Q: What does LAK with a full core hole on r2SCAN geometries give for an O atom (of a hydroxyl; neighbours In at 2.22 Å (which has 5 O), In at 2.25 Å (6 O), In at 2.30 Å (5 O); H at 0.969 Å; 0.97 Å from the defect) at interstitial H (charge +1; as a hydroxyl; nearest metals In at 2.6 Å, In at 2.7 Å, In at 2.7 Å, Zn at 2.7 Å and Zn at 3.6 Å) in amorphous InGaZnO4 of low density (5.24 g/cm³) (remark: such values missed their lab check; a learned potential made the glass)?
A: The shift of the onset of the O K-edge absorption (relative to the same atom without the defect) is 2.03 eV and the shift of the centroid of the O K-edge absorption (relative to the same atom without the defect) is 0.88 eV.